Simulation summary

| Formula | Symmetry | System | Theory | Remark | log10 of the vacancy concentration per host atom required to trap 50% of the O at 100 °C | log10 of the vacancy concentration per host atom required to trap 50% of the O at 400 °C | log10 of the vacancy concentration per host atom required to trap 50% of the O at 800 °C |
|---|---|---|---|---|---|---|---|
| V2N | P-31m | one O atom captured by the N monovacancy, lowest in energy of the symmetry-distinct N sites | r2SCAN | not checked against measurements; includes the vacancy's move to another kind of site | -28.4 | -15.7 | -9.8 |